First-principles data

Crystal & Symmetry & System & Method & Surface energy [J/m2] \\
\hline
YScSb & P4/nmm & (100) surface, 8.6 Å film & MACE-MPA-0 (machine-learned potential) & 1.00 \\
(001)-oriented DyNiIn$_2$ surface & Cmcm & 3.7 Å thick layer & DFT (PBEsol) & 1.33 \\